Computed values

When a Ti monomer on Mo(211) is calculated with transition-state theory on RPBE with r2SCAN+rVV10's prefactor (remark: the same calculation in r2SCAN+rVV10 missed its lab check on barriers), the jump rate per path along the easiest diffusion direction at 25 °C is 600000 s⁻¹, the jump rate per path along the easiest diffusion direction at 100 °C is 1.3e+07 s⁻¹, the jump rate per path along the easiest diffusion direction at 250 °C is 4.5e+08 s⁻¹ and the jump rate per path along the easiest diffusion direction at 400 °C is 3.2e+09 s⁻¹.

We ran r2SCAN + transition-state theory on O at an interstitial site in amorphous Ga-Zn oxide (Ga:Zn = 2:1 at. ratio) (mean over sites) (remark: a learned potential made the glass; not checked against measurements; it may sooner change its charge at most sites; a lower hop is often missed) and found that its log10 of the lowest-barrier hop rate per second, charge 0, O-O bond passing to another pair of O, at 100 °C is -0.5, its log10 of the lowest-barrier hop rate per second, charge 0, O-O bond passing to another pair of O, at 250 °C is 3.4 and its log10 of the lowest-barrier hop rate per second, charge 0, O-O bond passing to another pair of O, at 400 °C is 5.5.